| compound | symmetry | case | functional | remark | interaction energy of the pair (negative for attraction) [eV] |
|---|---|---|---|---|---|
| AuSi7C8 | Cm | far pair | r2SCAN+rVV10 | doubtful: it includes the strain energy of another functional's geometry | -1.653 |
| LiW15 | R-3m, No. 166 | two dopants in close proximity | DFT-r2SCAN | doubtful | 0.146 |
| Cr9Li2Si16 | C2, No. 5 | pair in the middle configuration | r2SCAN+rVV10 | doubtful: it includes the strain energy of another functional's geometry | 0.173 |
| Sc4Al4SO11 | P1 | close pair | vdW-DF2 | doubtful: it includes the strain energy of another functional's geometry | -0.535 |
| Mg5PbNb2Ir8 | Fmm2 | close pair | mBEEF | doubtful: it includes the strain energy of another functional's geometry | 0.796 |
| Ag4Ca5Ga2La | Cmmm, No. 65 | two dopants in close proximity | TM | doubtful: it includes the strain energy of another functional's geometry | -0.001 |
| Al2Ga9In13Se24 | P31m, No. 157 | pair in the middle configuration | r2SCAN+D3(BJ) | - | 0.157 |
| Ge2Si13As | P1 | close pair | DFT (LDA) | doubtful: it includes the strain energy of another functional's geometry | 0.071 |
| Ir4P11Sn | P1, No. 1 | pair in the middle configuration | PET-OMAD-S (machine-learned potential) | - | -0.217 |
| Ti7PtC5 | Cm | close pair | GFN1-xTB (tight binding) | doubtful: it includes the strain energy of another functional's geometry | 1.653 |
| Ag2BC11F10 | Cm, No. 8 | pair in the middle configuration | r2SCAN+D3(BJ) | doubtful: the reference from which the result counts may be unsound | -2.061 |
| CdGa11Sc4 | Amm2, No. 38 | two dopants in close proximity | DFT-HSE06 | doubtful: it includes the strain energy of another functional's geometry | -0.012 |
| Hg5NaS6 | P1, No. 1 | two dopants in close proximity | r2SCAN+SOC | doubtful: it includes the strain energy of another functional's geometry | -0.258 |
| GaPb5STe5 | P1, No. 1 | two dopants in close proximity | optB88-vdW | doubtful: it includes the strain energy of another functional's geometry | -0.174 |
| As2ClCu2F9 | P1, No. 1 | pair in the middle configuration | DFT (LDA) | not the ground state; doubtful: it includes the strain energy of another functional's geometry | -0.298 |
| Al9Cr16Si2 | C2/m, No. 12 | two dopants in close proximity | PET-MAD-S 1.6 (machine-learned potential) | - | 0.315 |
| Al19Ga3In2Sb24 | P31m, No. 157 | pair in the middle configuration | PET-OMat-S+D3(BJ) (machine-learned potential) | - | -0.027 |
| Fe4RuSi7 | Amm2, No. 38 | dopants on mutually distant sites | DFT-HSE06 | doubtful: it includes the strain energy of another functional's geometry | 1.210 |
| Cd2NO7Sn4Zn2 | Cm, No. 8 | pair in the middle configuration | r2SCAN+D3(BJ) | doubtful: the reference from which the result counts may be unsound | -0.784 |
| Sr5LuO12 | Pm | far pair | DFT-HSE06 | doubtful: it includes the strain energy of another functional's geometry | -0.909 |
| Al2In5Sb6Si | P1, No. 1 | dopants on mutually distant sites | DFT-PBEsol | doubtful: the reference from which the result counts may be unsound | 0.111 |
| HgNb2S8Tl5 | I-4m2, No. 119 | dopants on mutually distant sites | r2SCANh | doubtful: it includes the strain energy of another functional's geometry | -0.681 |
| Cu2Ru10Ir15Co9 | P31m | close pair | CHGNet 0.3.0 (machine-learned potential) | - | -0.135 |
| Au3La6Pd9Sb10Si2 | C222, No. 21 | two dopants in close proximity | DFT-PBEsol | doubtful | -0.337 |